DFT results

amorphous InGaZnO4, O atom (bonded to 1 Ga and 3 Zn; 2.87 Å from the defect) at an O vacancy (charge 0; the missing O was bonded to 3 In and 1 Ga; nearest metals Ga at 1.4 Å, In at 1.9 Å, In at 2.2 Å, In at 2.6 Å and Ga at 3.4 Å) by HSE06 on r2SCAN geometries (remark: such values missed their lab check; a learned potential made the glass) -> nuclear quadrupole coupling constant C_Q of ¹⁷O -3.54 MHz